First-principles data

## wurtzite gallium(III) nitride, Ga-on-N antisite, charge +1, spin 3/2, about C3v symmetry, nucleus: Ga with 4 Ga at 2.33 to 2.34 Å, part of the defect and with the most spin
HSE06 hybrid DFT results
remark: the isotropic part lacks core polarization
principal value of A(⁶⁹Ga) closest to zero: -126 MHz
middle principal value of A(⁶⁹Ga) by magnitude: -127 MHz
principal value of A(⁶⁹Ga) with the greatest magnitude: -127 MHz